Simulation summary

RPBE//rev-vdW-DF2 predicts that Al(CH3)(ads) on Cu(111) (0.9 nm² surface supercell) (remark: not checked against measurements; lies above a mixture of thinner and denser layers in rev-vdW-DF2) has a mean formation energy per adsorbate (3.3 per nm², against Al(s), CH4(g) and H2(g)) of 0.27 eV and a mean formation energy per adsorbate (11.1 per nm², against Al(s), CH4(g) and H2(g)) of 1.08 eV. optB88-vdW//rev-vdW-DF2 predicts that an adlayer of hfac on Ir(211) (1.82 nm² cell, hfac: hexafluoroacetylacetonate) (remark: not checked against measurements; a forced packing, past saturation) has a mean formation energy per adsorbate (3.3 per nm², against H2O(g), CH4(g), HF(g) and H2(g)) of 8.47 eV and a mean formation energy per adsorbate (3.8 per nm², against H2O(g), CH4(g), HF(g) and H2(g)) of 9.18 eV. rev-vdW-DF2 predicts that Al-terminated Al3Ta(110) with an adlayer of NH (1.4 nm² surface supercell) (remark: not checked against measurements) has a mean formation energy per adsorbate (0.7 per nm², against NH3(g) and H2(g)) of -0.91 eV, a mean formation energy per adsorbate (2.2 per nm², against NH3(g) and H2(g)) of -0.91 eV and a mean formation energy per adsorbate (4.3 per nm², against NH3(g) and H2(g)) of -0.81 eV. rev-vdW-DF2 predicts that an adlayer of CHC on Si-terminated IrSi(011) (axes b < a < c) (1.57 nm² cell) (remark: not checked against measurements) has a mean formation energy per adsorbate (0.6 per nm², against CH4(g) and H2(g)) of 3.19 eV, a mean formation energy per adsorbate (2.5 per nm², against CH4(g) and H2(g)) of 3.13 eV and a mean formation energy per adsorbate (10.2 per nm², against CH4(g) and H2(g)) of 3.80 eV. RPBE//rev-vdW-DF2 predicts that C overlayer of adatoms on Si-terminated Mo3Si(110) (1.35 nm² surface supercell) (remark: not checked against measurements; lies above a mixture of thinner and denser layers in rev-vdW-DF2) has a mean formation energy per adsorbate (3.0 per nm², against CH4(g) and H2(g)) of 2.73 eV. optB88-vdW//rev-vdW-DF2 predicts that an adlayer of MoCp on Mo(321) (1.67 nm² surface supercell) (remark: not checked against measurements; at best metastable in rev-vdW-DF2; a forced packing, past saturation) has a mean formation energy per adsorbate (5.4 per nm², against Mo(s), CH4(g) and H2(g)) of 5.96 eV. rev-vdW-DF2 predicts that I/NiSi(010) (atomic adlayer, Ni/Si-terminated surface, b < a < c) (1.16 nm² surface supercell) (remark: not checked against measurements) has a mean formation energy per adsorbate (6.1 per nm², against I2(g)) of -1.52 eV, a mean formation energy per adsorbate (6.9 per nm², against I2(g)) of -1.41 eV and a mean formation energy per adsorbate (7.8 per nm², against I2(g)) of -1.30 eV. optB88-vdW//rev-vdW-DF2 gives an acetylacetonate (acac) adlayer on Al/Co-terminated CoAl(110) (1.6 nm² cell, acac: acetylacetonate) (remark: not checked against measurements; the program warned about an electronic state) a mean formation energy per adsorbate (0.6 per nm², against CH4(g), H2O(g) and H2(g)) of 3.41 eV and a mean formation energy per adsorbate (1.9 per nm², against CH4(g), H2O(g) and H2(g)) of 3.40 eV. r2SCAN+rVV10//rev-vdW-DF2 gives CHC(ads) on Ru(10-11) (0.93 nm² surface supercell) a mean formation energy per adsorbate (7.6 per nm², against CH4(g) and H2(g)) of 2.13 eV, a mean formation energy per adsorbate (8.6 per nm², against CH4(g) and H2(g)) of 2.50 eV and a mean formation energy per adsorbate (9.7 per nm², against CH4(g) and H2(g)) of 2.79 eV. r2SCAN+rVV10//rev-vdW-DF2 predicts that the CHC adlayer on Mo/Si-terminated t-MoSi2(110) (1.25 nm² surface supercell) (remark: not checked against measurements; the surface itself rearranges; at best metastable in rev-vdW-DF2) has a mean formation energy per adsorbate (9.6 per nm², against CH4(g) and H2(g)) of 4.22 eV. rev-vdW-DF2 gives an adlayer of OH on Ru/Si-terminated CsCl-type RuSi(110) (0.97 nm² cell) (remark: not checked against measurements) a mean formation energy per adsorbate (1.0 per nm², against H2O(g) and H2(g)) of -0.40 eV, a mean formation energy per adsorbate (4.1 per nm², against H2O(g) and H2(g)) of -0.46 eV, a mean formation energy per adsorbate (6.2 per nm², against H2O(g) and H2(g)) of -0.47 eV, a mean formation energy per adsorbate (8.2 per nm², against H2O(g) and H2(g)) of -0.48 eV and a mean formation energy per adsorbate (10.3 per nm², against H2O(g) and H2(g)) of -0.43 eV. rev-vdW-DF2 gives an adlayer of atomic Co on Co(0001) (0.85 nm² cell) (remark: not checked against measurements) a mean formation energy per adsorbate (1.2 per nm², against Co(s)) of 1.03 eV and a mean formation energy per adsorbate (18.8 per nm², against Co(s)) of 0.02 eV. rev-vdW-DF2 predicts that C-adsorbed PtSi(011) (Si termination, axis order b < a < c) (1.58 nm² surface supercell) (remark: not checked against measurements) has a mean formation energy per adsorbate (0.6 per nm², against CH4(g) and H2(g)) of 3.39 eV, a mean formation energy per adsorbate (2.5 per nm², against CH4(g) and H2(g)) of 3.12 eV and a mean formation energy per adsorbate (5.1 per nm², against CH4(g) and H2(g)) of 3.10 eV. r2SCAN+rVV10//rev-vdW-DF2 predicts that an adlayer of atomic Br on Si-terminated C49-TiSi2(021) (axes a < c < b) (1.36 nm² cell) (remark: not checked against measurements) has a mean formation energy per adsorbate (0.7 per nm², against Br2(g)) of -2.23 eV, a mean formation energy per adsorbate (3.7 per nm², against Br2(g)) of -2.16 eV, a mean formation energy per adsorbate (5.2 per nm², against Br2(g)) of -2.09 eV and a mean formation energy per adsorbate (7.4 per nm², against Br2(g)) of -1.96 eV. optB88-vdW//rev-vdW-DF2 gives Al-terminated γ-TiAl(110) bearing a CN adlayer (1.37 nm² surface supercell) (remark: not checked against measurements; the surface itself rearranges; lies above a mixture of thinner and denser layers in rev-vdW-DF2; may be far too high, as forms that rebuild the surface were set aside) a mean formation energy per adsorbate (11.7 per nm², against CH4(g), NH3(g) and H2(g)) of 1.41 eV. optB88-vdW//rev-vdW-DF2 gives the atomic C(ads) layer on ZrSi2(021) (Si-term., c < a < b) (0.92 nm² surface supercell) (remark: not checked against measurements) a mean formation energy per adsorbate (1.1 per nm², against CH4(g) and H2(g)) of 1.30 eV and a mean formation energy per adsorbate (4.4 per nm², against CH4(g) and H2(g)) of 1.66 eV.